Within DD-PBE0 on HSE06 geometries, the Ca-S pair (Ca_Hf–S_O) in monoclinic HfO₂ (space group P2₁/c) (charge +1, spin 1/2, on the O site with 3 Hf at a mean 2.08 Å, about C1 symmetry, nucleus: Hf with 6 O at 2.02 to 2.20 Å and 1 S at 2.50 Å, 2.5 Å from the atom with the most spin) (remark: this charge is never the stable one; the isotropic part lacks core polarization) is found to have an isotropic ¹⁷⁷Hf hyperfine coupling a of -10.1 MHz and an axial ¹⁷⁷Hf hyperfine coupling b (A∥ = a + 2b) of 0.73 MHz.